Calculated properties

SrMn2F6 [C2/m], Au substituting for Mn, 1 in 8
functional: r2SCAN
remark: not the ground state
net spin moment of the cell: 34 μB
largest spin moment on one atom: 4.340 μB